{"compound": "orthorhombic intermetallic CaPdIn2", "space_group": "Cmcm, orthorhombic", "system": "element: In", "method": "r2SCAN, harmonic", "minimum optical phonon frequency at q = 0 (r2SCAN, imaginary given as negative) [cm^-1]": 73, "r2SCAN wavenumber of the highest optical mode at Γ excluding the non-analytical term [cm^-1]": 191, "lowest phonon frequency at cell-doubling wave vectors from r2SCAN (negative values denote imaginary modes) [cm^-1]": 43, "most negative vibrational frequency with the r2SCAN meta-GGA (0 if all frequencies are real) [cm^-1]": 0, "highest phonon frequency calculated with r2SCAN [cm^-1]": 196, "mean phonon wavenumber at the r²SCAN level [cm^-1]": 118}
{"compound": "orthorhombic BaZn2O3 (barium zinc oxide)", "space_group": "Cmc21, orthorhombic", "method": "r2SCAN+rVV10, harmonic", "minimum optical phonon frequency at q = 0 (r2SCAN, imaginary given as negative) [cm^-1]": 62, "r2SCAN wavenumber of the highest optical mode at Γ excluding the non-analytical term [cm^-1]": 591, "lowest phonon frequency at cell-doubling wave vectors from r2SCAN (negative values denote imaginary modes) [cm^-1]": -22, "most negative vibrational frequency with the r2SCAN meta-GGA (0 if all frequencies are real) [cm^-1]": -22, "highest phonon frequency calculated with r2SCAN [cm^-1]": 599}
{"compound": "monoclinic intermetallic AgCd5", "space_group": "Cm, monoclinic", "method": "r2SCAN, harmonic", "minimum optical phonon frequency at q = 0 (r2SCAN, imaginary given as negative) [cm^-1]": 43, "r2SCAN wavenumber of the highest optical mode at Γ excluding the non-analytical term [cm^-1]": 152, "lowest phonon frequency at cell-doubling wave vectors from r2SCAN (negative values denote imaginary modes) [cm^-1]": 28, "most negative vibrational frequency with the r2SCAN meta-GGA (0 if all frequencies are real) [cm^-1]": 0, "highest phonon frequency calculated with r2SCAN [cm^-1]": 152, "mean phonon wavenumber at the r²SCAN level [cm^-1]": 83}
{"compound": "Dy2HfS5", "space_group": "Pnma", "method": "r2SCAN, harmonic", "minimum optical phonon frequency at q = 0 (r2SCAN, imaginary given as negative) [cm^-1]": 61, "r2SCAN wavenumber of the highest optical mode at Γ excluding the non-analytical term [cm^-1]": 367, "lowest phonon frequency at cell-doubling wave vectors from r2SCAN (negative values denote imaginary modes) [cm^-1]": 38, "most negative vibrational frequency with the r2SCAN meta-GGA (0 if all frequencies are real) [cm^-1]": 0, "highest phonon frequency calculated with r2SCAN [cm^-1]": 368, "mean phonon wavenumber at the r²SCAN level [cm^-1]": 200}
{"compound": "orthorhombic Na2MgCrF7 (sodium magnesium chromium fluoride)", "space_group": "Imma, orthorhombic", "method": "harmonic phonons (r2SCAN, with PBEsol+U's Born charges)", "minimum optical phonon frequency at q = 0 (r2SCAN, imaginary given as negative) [cm^-1]": -10, "r2SCAN wavenumber of the highest optical mode at Γ excluding the non-analytical term [cm^-1]": 601, "lowest phonon frequency at cell-doubling wave vectors from r2SCAN (negative values denote imaginary modes) [cm^-1]": -41, "most negative vibrational frequency with the r2SCAN meta-GGA (0 if all frequencies are real) [cm^-1]": -41, "highest phonon frequency calculated with r2SCAN [cm^-1]": 657}
{"compound": "CoTa2O6", "space_group": "P42/mnm", "method": "harmonic phonons (r2SCAN, with PBEsol+U's Born charges)", "minimum optical phonon frequency at q = 0 (r2SCAN, imaginary given as negative) [cm^-1]": 34, "r2SCAN wavenumber of the highest optical mode at Γ excluding the non-analytical term [cm^-1]": 882, "lowest phonon frequency at cell-doubling wave vectors from r2SCAN (negative values denote imaginary modes) [cm^-1]": 30, "most negative vibrational frequency with the r2SCAN meta-GGA (0 if all frequencies are real) [cm^-1]": 0, "highest phonon frequency calculated with r2SCAN [cm^-1]": 882, "mean phonon wavenumber at the r²SCAN level [cm^-1]": 359}